Calculated properties

Crystal & Symmetry & Case & Theory & Remark & Energy of formation [eV] \\
\hline
aluminate sodalite Al6Cd4O12S & - & neutral interstitial He atom, 46-atom cell, from the pure elements & PBEsol & - & 0.35 \\
tetragonal intermetallic CaLa2In9 & P4/mmm, tetragonal & neutral missing In atom (site 1 of 4), 24-atom cell, from the pure elements & r2SCAN+SOC & doubtful: it includes the strain energy of another functional's geometry & 0.92 \\
tetragonal intermetallic Ba2PdZn3Ga4 & P-4m2, tetragonal & neutral missing Ga atom (site 1 of 3), 30-atom cell, from the pure elements & SevenNet-l3i5 (machine-learned potential) & - & 0.87 \\
CaLa3Se4 & Cmmm & neutral Se interstitial, 32-atom cell, from the pure elements & LDA & doubtful: it includes the strain energy of another functional's geometry & 0.11 \\
orthorhombic intermetallic CaLaIr & Pnma, orthorhombic & neutral missing Ir atom, 24-atom cell, from the pure elements & r2SCAN & - & 1.94 \\
tetragonal Pt5AgSi (platinum silver silicide) & P4/mmm, tetragonal & neutral missing Pt atom (11-fold site), 28-atom cell, from the pure elements & PBEsol & - & 1.48 \\
hexagonal NaGeP & P63mc, hexagonal & neutral Ge antisite on the P site, 24-atom cell, from the pure elements & LDA & doubtful: it includes the strain energy of another functional's geometry & 0.98 \\
cubic intermetallic ZrRh2Cu & Fm-3m, cubic & neutral Zr antisite on the Cu site, 32-atom cell, from the pure elements & HSE06 & doubtful: it includes the strain energy of another functional's geometry & -2.37 \\
tetragonal intermetallic MgWPd6 & P4/mmm, tetragonal & neutral Mg antisite on the Pd site (next to 2 Mg, 8 Pd and 2 W), 32-atom cell, from the pure elements & PET-OMat-S (machine-learned potential) & - & 0.06 \\
tetragonal intermetallic Ti5TaIr2 & P-4m2, tetragonal & neutral missing Ti atom (site 1 of 2), 32-atom cell, from the pure elements & r2SCAN & - & 2.85 \\
tetragonal intermetallic YPdAl5 & P4/mmm, tetragonal & neutral Pd antisite on the Al site (12-fold site), 28-atom cell, from the pure elements & LDA & doubtful: it includes the strain energy of another functional's geometry & -1.32 \\
Sc3RuCo2Ga3 & P31m & neutral Ga-on-Co antisite, 27-atom cell, from the pure elements & r2SCAN+rVV10 & doubtful: it includes the strain energy of another functional's geometry & -1.03 \\